[r²SCAN] InCdPSe in R3m, No. 160, [0001] axis strained by -4.5%, remaining dimensions unchanged: mean nearest-neighbor separation = 2.529 Å, shortest center-to-vertex distance in the P coordination polyhedron = 2.491 Å, largest P–ligand distance in the first coordination shell = 2.530 Å
[HSE] Pb5Si3 in Cm, No. 8: D(E) averaged from about 0.2 eV below to about 0.2 eV above E_F = 0.115 states/eV per atom